a free-standing (001) film of 6 cation layers cut from polar orthorhombic (Pca21) Hf0.5Zr0.5O2, polar axis c, Hf and Zr in alternate planes, with 1 × (O replaced by N on the positive face and H⁺ added on the negative face) per 26 Å² cell by r2SCAN+rVV10 (remark: not checked against measurements; rough, as the bare film leaves this phase) → E(modified film + released H₂O) − E(bare film + consumed NH₃), per pair of charges added to the faces 2.899 eV
H interstitial in amorphous In-Ga-Sn-O (In:Ga:Sn = 1:1:1), averaged over sites by HISS + transition-state theory with r2SCAN prefactors (remark: a learned potential made the glass; not checked against measurements; in r2SCAN it would probably ionise first at some sites; a larger cell would probably lower r2SCAN's barrier at some sites) → log10(k/s⁻¹) for the lowest-barrier M–H → hydroxyl conversion at 100 °C, q = -1 -2.5, log10(k/s⁻¹) for the lowest-barrier M–H → hydroxyl conversion at 250 °C, q = -1 2.1, log10(k/s⁻¹) for the lowest-barrier M–H → hydroxyl conversion at 400 °C, q = -1 4.7